First-principles data

Task: estimate the rev-vdW-DF2 result for the reaction Ti(N(CH3)2)2Cl2* + SiI3* → Ti(N(CH3)2)2Cl* + SiClI3* on Si/Ti-terminated C54-TiSi2(131) (axes a < b < c) (remark: this method missed its lab check; close to its periodic image, so may depend on the cell's size; the barrier may be far too high, as the top wasn't joined to the reactant; no saddle, as the path falls straight to the products; a reactant or product has no intact minimum).
Answer: activation energy along the proposed path, from separately adsorbed reactants 1.42 eV